As measured, AlCu (body-centred orthorhombic) has a Young's modulus of 138 GPa. Within r2SCAN, AlCu (P63/mmc) is found to have a near-Fermi-level density of states (DOS, window half-width ≈ 0.2 eV) of 0.233 states/eV per atom, a mean magnitude of the group velocity on the Fermi surface of 7.737 10⁵ m/s, a VRH shear modulus G of 60.26 GPa, a Young's modulus (Voigt–Reuss–Hill average) of 156.0 GPa, a C11 of 196.9 GPa and a C12 of 89.85 GPa. Within PET-MAD-S 1.6 (machine-learned potential), BeZnSeTe (P3m1) (-0.75% biaxial strain in the (0001) plane) is found to have an average volume per atom of 22.5 Å3/atom.